Simulation summary

## Zr2CuZn6 (P6/mmm), at the lattice parameters of Zr2AgZn6
DFT (PBEsol) results
phonon-limited basal-plane resistivity at room temperature: 64.96 micro-ohm cm
c-axis ρ_e-ph at room temperature: 22.09 micro-ohm cm
dimensionless electron–phonon coupling λ_el-ph: 0.637
average distance an electron travels between collisions at room temperature: 3.733 nm

## SrRh2Sn2 (I4/mmm)
DFT (r2SCAN) results
phonon-limited basal-plane resistivity at room temperature: 23.31 micro-ohm cm
c-axis ρ_e-ph at room temperature: 11.91 micro-ohm cm
dimensionless electron–phonon coupling λ_el-ph: 0.228
average distance an electron travels between collisions at room temperature: 13.05 nm

## Cu2SbTe (P-6m2)
DFT (r2SCAN) results
phonon-limited basal-plane resistivity at room temperature: 16.13 micro-ohm cm
c-axis ρ_e-ph at room temperature: 13.33 micro-ohm cm
dimensionless electron–phonon coupling λ_el-ph: 0.629
average distance an electron travels between collisions at room temperature: 6.564 nm

## WMoCuAl9 (P312)
DFT (r2SCAN) results
remark: doubtful
phonon-limited basal-plane resistivity at room temperature: 223.0 micro-ohm cm
c-axis ρ_e-ph at room temperature: 225.1 micro-ohm cm
dimensionless electron–phonon coupling λ_el-ph: 2.362
average distance an electron travels between collisions at room temperature: 2.289 nm